According to PBE0-D3(BJ)//ωB97X-D3(BJ), the gas-phase dissociative ionization e⁻ + SiMe2(NHSiMe3) → SiMe2 + NHSiMe3⁺ (rearranged) + 2 e⁻ (remark: not checked against measurements) has a thermochemical threshold energy at 0 K of 9.44 eV.

At the r2SCAN-D4//ωB97X-D3(BJ) level, the gas-phase dissociative electron attachment e⁻ + AlCpCl → AlCl⁻ + Cp (remark: not checked against measurements) shows a thermochemical threshold energy at 0 K of 1.50 eV.

According to PBE0-D3(BJ)//ωB97X-D3(BJ), the NCO⁺ + SiH2 + 2e⁻ fragmentation channel of gas-phase SiH2(NCO) under electron impact (remark: not checked against measurements) has a thermochemical threshold energy at 0 K of 15.91 eV.

At the PBE0-D3(BJ)//ωB97X-D3(BJ) level, the loss of H⁻ from GeHI2 on gas-phase electron attachment to leave neutral GeI2 (remark: not checked against measurements) shows a thermochemical threshold energy at 0 K of 0.90 eV.

At the CCSD(T)//ωB97X-D3(BJ) level, the gas-phase dissociative electron attachment e⁻ + SnCl(OEt) → SnCl + OEt⁻ (remark: not checked against measurements) shows a thermochemical threshold energy at 0 K of 1.89 eV.

At the CCSD(T)//ωB97X-D3(BJ) level, the gas-phase dissociative ionization e⁻ + GaMe(vinyl) → GaMe + C2H3⁺ + 2 e⁻ (remark: not checked against measurements) shows a thermochemical threshold energy at 0 K of 10.36 eV.

At the ωB97M-V//ωB97X-D3(BJ) level, gas-phase dissociative attachment (e + InCl2(OH) → OH + InCl2⁻) (remark: not checked against measurements) shows a thermochemical threshold energy at 0 K of 0.17 eV.

According to r2SCAN-D4//ωB97X-D3(BJ), the gas-phase ion-pair formation e⁻ + VO(OiPr) → VO⁻ + OiPr⁺ (rearranged) + e⁻ (remark: not checked against measurements) has a thermochemical threshold energy at 0 K of 8.62 eV.

At the PBE0-D3(BJ)//ωB97X-D3(BJ) level, dissociative electron ionisation of an isolated SiF3 molecule into SiF2⁺, atomic fluorine and 2 outgoing electrons (remark: not checked against measurements) shows a thermochemical threshold energy at 0 K of 15.12 eV.

At the PBE0-D3(BJ)//ωB97X-D3(BJ) level, dissociative ionization of gaseous SeH by electron impact to give Se + H⁺ + 2 e⁻ (remark: not checked against measurements) shows a thermochemical threshold energy at 0 K of 16.81 eV.

At the B2GP-PLYP-D3(BJ)//ωB97X-D3(BJ) level, the gas-phase dissociative electron attachment e⁻ + SiMe3(StBu) → SiMe3 + StBu⁻ (remark: not checked against measurements) shows a thermochemical threshold energy at 0 K of 1.84 eV.

According to ωB97M-V//ωB97X-D3(BJ), the loss of Br⁻ from HfClBr on gas-phase electron attachment to leave neutral HfCl (remark: not checked against measurements; spin-contaminated) has a thermochemical threshold energy at 0 K of 1.26 eV.

At the r2SCAN-D4//ωB97X-D3(BJ) level, the gas-phase electron-impact dissociative ionization BO + e⁻ → B⁺ + O + 2e⁻ (remark: not checked against measurements) shows a thermochemical threshold energy at 0 K of 17.34 eV.

At the B2GP-PLYP-D3(BJ)//ωB97X-D3(BJ) level, the gas-phase ion-pair formation e⁻ + NiCp → Ni⁺ + Cp⁻ + e⁻ (remark: not checked against measurements) shows a thermochemical threshold energy at 0 K of 8.70 eV.

According to ωB97M-V//ωB97X-D3(BJ), dissociative ionization of gaseous ZrCl3(NSi2H6) to ZrCl3⁺ + NSi2H6 + 2e⁻ by electron impact (remark: not checked against measurements) has a thermochemical threshold energy at 0 K of 12.48 eV.

According to ωB97M-V//ωB97X-D3(BJ), the gas-phase dissociative ionization e⁻ + PtBr2(CO) → PtBr2 + CO⁺ + 2 e⁻ (remark: not checked against measurements) has a thermochemical threshold energy at 0 K of 15.75 eV.

At the ωB97M-V//ωB97X-D3(BJ) level, the gas-phase ion-pair dissociation e⁻ + SiClBr3 → SiClBr2⁺ + Br⁻ + e⁻ (remark: not checked against measurements) shows a thermochemical threshold energy at 0 K of 8.17 eV.

According to PBE0-D3(BJ)//ωB97X-D3(BJ), the gas-phase dissociative ionization e⁻ + BaH2 → BaH⁺ + H + 2 e⁻ (remark: not checked against measurements) has a thermochemical threshold energy at 0 K of 7.12 eV.

According to ωB97M-V//ωB97X-D3(BJ), the gas-phase ion-pair formation e⁻ + SiMe2(OSiMe3)2 → SiMe2(OSiMe3)⁺ + OSiMe3⁻ + e⁻ (parent molecule: octamethyltrisiloxane) (remark: not checked against measurements) has a thermochemical threshold energy at 0 K of 8.84 eV.

According to CCSD(T)//ωB97X-D3(BJ), F-atom loss on electron ionization of gaseous CF3CF=CH2 (products: CF3CCH2⁺ + F + 2 e⁻) (parent molecule: 2,3,3,3-tetrafluoropropene) has a thermochemical threshold energy at 0 K of 14.56 eV.

According to CCSD(T)//ωB97X-D3(BJ), the gas-phase dissociative electron attachment e⁻ + MgH(tBu) → MgH + tBu⁻ (remark: not checked against measurements) has a thermochemical threshold energy at 0 K of 2.15 eV.

At the r2SCAN-D4//ωB97X-D3(BJ) level, the dissociative attachment process e + AlHBr2 → Br + AlHBr⁻ in the gas phase (remark: not checked against measurements) shows a thermochemical threshold energy at 0 K of 2.76 eV.

At the ωB97M-V//ωB97X-D3(BJ) level, the gas-phase dissociative ionization e⁻ + GeMe3(Me-amd) → GeMe2(Me-amd) + CH3⁺ + 2 e⁻ (Me-amd: N,N'-dimethylacetamidinato) (remark: not checked against measurements) shows a thermochemical threshold energy at 0 K of 13.15 eV.

According to PBE0-D3(BJ)//ωB97X-D3(BJ), the gas-phase dissociative ionization e⁻ + AsMe2(NCO) → AsMe(NCO) + CH3⁺ + 2 e⁻ (remark: not checked against measurements) has a thermochemical threshold energy at 0 K of 12.64 eV.